Computed values

Task: estimate the r²SCAN result for Mn substituting for Nb in NbAs2 (C2/m) (1 in 16).
Answer: a-axis length 9.351 Å, b-axis length 3.419 Å, c-axis lattice parameter 7.836 Å, average nearest-neighbor distance at the 11-coordinate dopant site 2.871 Å and ΔV_atom/V_atom -0.325 %

Task: estimate the r²SCAN result for Si substituting for Ga (site 2 of 3) in Ga3Al3B2P8 (R3m) (16.7% Si).
Answer: a-axis length 3.706 Å, c-axis lattice parameter 73.15 Å, average nearest-neighbor distance at the 4-coordinate dopant site 2.261 Å and ΔV_atom/V_atom -0.658 %

Q: What does r²SCAN give for a Bi-for-Mg substitution (Bi_Mg) in Mg2CuAlSe4 (I-42m) (1-in-8 replacement)?
A: The a-axis length is 5.777 Å, the c-axis lattice parameter is 11.74 Å, the average nearest-neighbor distance at the 4-coordinate dopant site is 2.895 Å and the ΔV_atom/V_atom is 2.687 %.

Q: What does r²SCAN give for Cu substituting for Si in PtGaSi (F-43m) (1 in 8)?
A: The a-axis length is 5.837 Å, the average nearest-neighbor distance at the 4-coordinate dopant site is 2.619 Å and the ΔV_atom/V_atom is -0.423 %.